Simulation summary

With MACE-MPA-0 (machine-learned potential), we obtain for Ba<sub>2</sub>NbO<sub>4</sub>(001) surface (I4/mmm) (19.8 Å thin film) a surface energy γ of 0.31 J m⁻².
Calculations on Ti<sub>5</sub>Mo(110) surface (P-1) (7.9 Å thin film) with DFT-HSE06 (remark: doubtful: it includes the strain energy of another functional's geometry) yield a surface energy γ of 2.50 J m⁻².
Calculations on quicksilver(10-10) surface (P6<sub>3</sub>/mmc) (11.0 Å thin film) with MACE-MPA-0 (machine-learned potential) yield a surface energy γ of 0.08 J m⁻².
With DFT (LDA), we obtain for YSc<sub>2</sub>Ir<sub>3</sub>(101) surface (P4/mmm) (12.3 Å thin film) (remark: doubtful: it includes the strain energy of another functional's geometry) a surface energy γ of 2.58 J m⁻².
Calculations on the (100) surface of Na2MgSnSe4 (I-4) (13.8 Å film) with DFT (LDA) (remark: doubtful: it includes the strain energy of another functional's geometry) yield a surface energy γ of 0.40 J m⁻².
With DFT-r2SCAN, we obtain for manganese disilicide(001) surface (I4/mmm) (14.6 Å thin film) (remark: doubtful) a surface energy γ of 2.14 J m⁻².
Calculations on CoPtNiAl(11-20) surface (R3m) (8.1 Å thin film) with EAM (force field) yield a surface energy γ of 1.94 J m⁻².
With r²SCAN+rVV10, we obtain for Co<sub>3</sub>AlSi<sub>5</sub>(110) surface (C2/c) (9.7 Å thin film) (remark: doubtful: it includes the strain energy of another functional's geometry) a surface energy γ of 2.46 J m⁻².
With optB88-vdW, we obtain for In<sub>2</sub>HfCl<sub>2</sub>Br<sub>4</sub>(001) surface (C2/m) (11.9 Å thin film) (remark: doubtful: it includes the strain energy of another functional's geometry) a surface energy γ of 0.16 J m⁻².
Calculations on B1 gallium mononitride(110) surface (4.5 Å thin film) with optB88-vdW (remark: doubtful: it includes the strain energy of another functional's geometry) yield a surface energy γ of 2.09 J m⁻².
Calculations on the (001) surface of MgGeN2 (P21/c) (8.3 Å film) with DFT-r2SCAN yield a surface energy γ of 2.04 J m⁻².
With r²SCAN+SOC, we obtain for the (10-11) surface of RuPt (R-3m) (7.0 Å film) (remark: doubtful: it includes the strain energy of another functional's geometry) a surface energy γ of 2.34 J m⁻².
With r²SCAN+SOC, we obtain for the (110) surface of Nb5Se4 (I4/m) (20.9 Å film) (remark: doubtful: it includes the strain energy of another functional's geometry) a surface energy γ of 0.62 J m⁻².
Calculations on ordered Cd<sub>0.25</sub>Zn<sub>0.75</sub>Se<sub>0.75</sub>Te<sub>0.25</sub>(11-20) surface (P3m1) (10.3 Å thin film) with PET-OMat-S (machine-learned potential) yield a surface energy γ of 0.11 J m⁻².
Calculations on Co<sub>5</sub>CuGa<sub>4</sub>(110) surface (P4/mmm) (6.0 Å thin film) with MACE-MPA-0 (machine-learned potential) yield a surface energy γ of 1.54 J m⁻².
Calculations on the (010) surface of AgBi2S3Cl (P21/m) (9.9 Å film) with PET-OMat-S (machine-learned potential) yield a surface energy γ of 0.34 J m⁻².
Calculations on MnAl<sub>6</sub>Si<sub>2</sub>(10-10) surface (P-62m) (11.8 Å thin film) with DFT-PBEsol yield a surface energy γ of 1.09 J m⁻².
Calculations on Ti<sub>6</sub>WAl<sub>5</sub>(010) surface (Cmmm) (6.2 Å thin film) with vdW-DF2 (remark: doubtful: it includes the strain energy of another functional's geometry) yield a surface energy γ of 1.52 J m⁻².
Calculations on the (11-20) surface of Zr2GaN (R3m) (8.1 Å film) with DFT-PBEsol yield a surface energy γ of 1.99 J m⁻².
Calculations on VPd(001) surface (P4/nmm) (17.8 Å thin film) with PET-OMat-S (machine-learned potential) yield a surface energy γ of 1.39 J m⁻².
With MACE-MPA-0 (machine-learned potential), we obtain for IrPtNi<sub>2</sub>Al<sub>4</sub>(100) surface (I4mm) (10.1 Å thin film) a surface energy γ of 1.46 J m⁻².
With HSEsol, we obtain for CuGaOS(110) surface (P2<sub>1</sub>/c) (8.9 Å thin film) (remark: doubtful: it includes the strain energy of another functional's geometry) a surface energy γ of 0.41 J m⁻².
Calculations on the (11-20) surface of In3GaTe4 (R-3m) (4.3 Å film) with DFT-PBEsol yield a surface energy γ of 0.25 J m⁻².
Calculations on the (11-20) surface of Pb3SnS3Se (R3m) (8.4 Å film) with PET-OMAD-S (machine-learned potential) yield a surface energy γ of 0.31 J m⁻².